Simulation summary

H at an interstitial site in amorphous In-Sn-Zn oxide (In:Sn:Zn = 3:1:2 at. ratio), 145-atom sample no. 2
functional: DFT-HSE06
remark: a learned potential made the glass; the activation energy is too high, to judge by measurements on In-Ga-Zn oxides
long-range migration barrier from the deepest site (charge +1): 1.04 eV

interstitial hydrogen in amorphous indium tin oxide (In:Sn = 5:1), mean over samples
functional: DFT-r2SCAN
remark: a learned potential made the glass; the activation energy is too high, to judge by measurements on In-Ga-Zn oxides
long-range migration barrier from the deepest site (charge +1): 1.36 eV

interstitial H in amorphous In2O3 (in cells of 150 atoms), 150-atom sample no. 3
functional: DFT-HSE06
remark: a learned potential made the glass; the activation energy is too high, to judge by measurements on In-Ga-Zn oxides
long-range migration barrier from the deepest site (charge +1): 1.27 eV

interstitial H in amorphous In-W oxide (In:W = 14:1), 156-atom sample no. 6
functional: DD-PBE0
remark: a learned potential made the glass; the activation energy is too high, to judge by measurements on In-Ga-Zn oxides
long-range migration barrier from the deepest site (charge +1): 1.51 eV

interstitial hydrogen in amorphous indium tungsten oxide (In:W = 5:1), 165-atom sample no. 2
functional: HISS
remark: a learned potential made the glass; the activation energy is too high, to judge by measurements on In-Ga-Zn oxides
long-range migration barrier from the deepest site (charge +1): 1.66 eV

H at an interstitial site in amorphous In-W-Zn oxide (In:W:Zn = 3:1:2 at. ratio), mean over samples
functional: HSE06 (relaxed in HSE06)
remark: a learned potential made the glass; the activation energy is too high, to judge by measurements on In-Ga-Zn oxides
long-range migration barrier from the deepest site (charge +1): 1.28 eV

H at an interstitial site in amorphous In-Hf-Zn oxide (In:Hf:Zn = 3:1:2 at. ratio), 145-atom sample no. 2
functional: HSE06 (relaxed in HSE06)
remark: a learned potential made the glass; the activation energy is too high, to judge by measurements on In-Ga-Zn oxides
long-range migration barrier from the deepest site (charge +1): 1.18 eV

interstitial hydrogen in amorphous indium germanium oxide (In:Ge = 5:1), 155-atom sample no. 5
functional: DFT-HSE06
remark: a learned potential made the glass; the activation energy is too high, to judge by measurements on In-Ga-Zn oxides
long-range migration barrier from the deepest site (charge +1): 1.14 eV